With optB86b-vdW, we obtain for CaC2-type CeC2 a length of lattice vector a of 3.743 Å and a unit cell dimension c of 6.304 Å. Experiment gives it a = 3.878, c = 6.488 Å.